LiSmTe2 (space group R-3m)
functional: DFT (PBEsol)
net magnetic moment μ: 1.27 μB per atom

InAt3 (space group C2/m)
functional: DFT-LDA
hole effective mass mh* harmonically averaged over directions: 0.976 m_e

CaSn2Br6 (space group C2/m), atomically thin sheet, 1-layer slab
functional: r2SCAN+rVV10
electron effective mass m*: 0.46 m_e

ZrMoSe3Te (space group P3m1), As-on-Se substitution (As_{Se}) (site 2 of 3), sublattice concentration 1/12
functional: DFT-LDA
DOS near EF (about ±0.4 eV): 0.538 states/eV per atom

SrNiCuZn (space group R3m), Mn-on-Ni substitution (Mn_{Ni}), sublattice concentration 1/8
functional: DFT (r2SCAN)
lattice parameter a: 4.209 Å
unit cell dimension c: 15.79 Å
avg. dopant–NN distance (6 neighbors): 2.533 Å
change in average atomic volume: 1.603 %

W2Mo3S5Se5 (space group Cm), atomically thin sheet, 2-layer
functional: r2SCAN+rVV10
remark: doubtful
E_vac − E_CBM: 4.32 eV

CuTa2O6 (space group Immm)
functional: DFT (r2SCAN)
calculated maximum gap around the Fermi energy: 0.924 eV
calculated energy separation between the highest filled and lowest empty states: 0.908 eV
observed: CuTa2O6 (phase not stated): band gap 2.4 eV

Co7Pd3 (space group P-6m2), Fe-on-Co substitution (Fe_{Co}) (site 3 of 4), Fe doping level: 14.3%
functional: AM05
DOS near EF (about ±0.4 eV): 1.023 states/eV per atom
spin polarization around the Fermi energy: -62.09 %
total spin magnetic moment of the cell: 13.93 Bohr magnetons
largest on-site spin moment: 2.803 Bohr magnetons